Computed values

- AlP:Ge (F-43m, N_Ge = 7.6×10²⁰ cm⁻³, 3.12% of P sites), neutral impurities periodically arranged on sites of -43m symmetry, undoped crystal's r2SCAN cell dimensions, no spin-orbit interaction: TASK on r²SCAN geometries (remark: not checked against measurements; another form is close in energy, and other methods may prefer it; its carriers are neither clearly free nor bound; the valence band edge is ill-defined) theoretical average energy of the spin-majority Ge p gap state, referenced to the valence-band maximum 0.03 eV, theoretical lower edge of the majority-spin Ge p in-gap level relative to the valence band maximum -0.18 eV, theoretical majority-spin Ge p gap-level top, E − E_VBM 0.18 eV, electron occupancy of the spin-up (majority) Ge p level in the gap 100 %, Ge site projection of the spin-majority Ge p-derived gap state 31 %